Computed values

## amorphous ternary oxide containing gallium and zinc in a mole ratio of 5 to 1, Ga atom (bonded to 5 O; 3.34 Å from the defect) at interstitial H (charge +1; as a hydroxyl; nearest metals Ga at 2.4 Å, Ga at 2.5 Å, Ga at 2.9 Å, Ga at 3.0 Å and Ga at 3.0 Å)
LAK on r2SCAN geometries results
remark: such values missed their lab check; a learned potential made the glass
nuclear quadrupole coupling constant C_Q of ⁷¹Ga: 4.8 MHz

## amorphous As<sub>2</sub>Se<sub>3</sub> network, reaction As-Se + HF → As-F + H-Se of one molecule with one As-Se bond, at one 2.43 Å bond picked for a low product, with the attacked As bonded to 3 Se, and the leaving Se to 2 As at an angle of 88° to the bond
r2SCAN+rVV10 results
remark: this method missed its lab check on reaction energies; a learned potential made the glass
reaction energy relative to the gas-phase molecule and the pristine glass (negative = exothermic): 0.01 eV

## bare InP(110), reaction H2O → OH* + H* (dissociative adsorption), 1.47 nm² cell
RPBE//r2SCAN+rVV10 results
remark: not checked against measurements
adsorption energy before reaction, E(adsorbed) − E(separated): -0.49 eV
overall reaction energy, from the separated reactants to the product: 0.80 eV
reaction energy at the most stable site found, from separated reactants to product: -0.06 eV

## 8-formula-unit perovskite BaTiO<sub>3</sub> cell containing 1 Mg and 2 Nb in place of Ti atoms, lowest arrangement found, stress-free, space group Cm, pseudocubic axes a ≤ b ≤ c
DFT (LDA) results
remark: not checked against measurements; includes local shifts around the defects
mean Ti polar displacement ⟨u<sub>a</sub>⟩: 0.077 Å
average Ti polar off-centering along b: 0.077 Å
average polar shift of Ti in the c direction: 0.056 Å

## silicon dangling bond (three carbon neighbors) with added sulfur near the interface between SiO<sub>2</sub> and the polar faces of 4H-SiC, 0.8 Å into the 4H-SiC from interface 1, the Si face, (0001), of 4H-SiC against SiO2
TASK results
remark: one site in one model; a lower structure may be missing; the passivant also bonds to other atoms; its rebonding leaves an atom further out short of a bond; its depth differs with its charge; the same calculation in HSE06 missed its lab check
trap energy E<sub>T</sub> − E<sub>V</sub> for the +1/0 transition, with E<sub>V</sub> of 4H-SiC: 0.30 eV

## amorphous InGaZnO4 of low density (4.75 g/cm³), In atom (neighbours O at 2.07, 2.15, 2.22, 2.22, 2.24 and 2.25 Å; nearest metal Zn at 2.99 Å; 6.53 Å from the defect) at interstitial H (charge 0; as a hydroxyl; nearest metals Ga at 2.4 Å, Zn at 2.6 Å, In at 2.7 Å, Ga at 3.2 Å and Zn at 3.2 Å)
DFT-r2SCAN results
remark: not checked against measurements; a learned potential made the glass; it may ionize in a larger cell; this method's Ga and In couplings were 30 to 70% too small in two measured radicals; the isotropic part lacks core polarization
a<sub>iso</sub>(¹¹⁵In): 108 MHz
¹¹⁵In hyperfine coupling tensor principal component (smallest in magnitude): 107 MHz
¹¹⁵In HFCC (intermediate-magnitude principal component): 108 MHz
principal ¹¹⁵In hyperfine coupling constant of greatest magnitude: 110 MHz

## I stripping from SiI<sub>3</sub>N(C(CH<sub>3</sub>)(NCH(CH<sub>3</sub>)<sub>2</sub>))(CH(CH<sub>3</sub>)<sub>2</sub>)* to SiI<sub>2</sub>N(C(CH<sub>3</sub>)(NCH(CH<sub>3</sub>)<sub>2</sub>))(CH(CH<sub>3</sub>)<sub>2</sub>)* + I* on NiSi(010) with Ni/Si termination (axes b < a < c)
rev-vdW-DF2 results
remark: this method missed its lab check; the surface itself rearranges; a lower, chelated state may have been missed
energy barrier for the surface reaction from the adsorbed initial state: 0.21 eV

## Hf<sub>0.25</sub>Zr<sub>0.75</sub>O<sub>2</sub> (polar orthorhombic Pca2₁) doped with Mg on 6.25% of the cation sublattice and charge-balanced by vacancies on 3.12% of O sites, stress-free, one quasi-random Zr23Hf7Mg2O62 cell, uniform polarization reversal with oxygen crossing the cation planes, through Pbcm
DFT-r2SCAN results
remark: not checked against measurements
polarization switching barrier: 156.5 meV per formula unit
total energy change on polarization reversal with the dopant configuration frozen: 16.3 meV per formula unit
P<sub>s</sub> along c (ΔP/2): 69.8 μC/cm²